Simulation summary

[hybrid DFT (HSE06)] Co7RhZn4B4 (P1) (remark: doubtful: it includes the strain energy of another functional's geometry): mixing energy relative to Rh2ZnB and Co2ZnB in the Cmcm structure = 12.79 meV per atom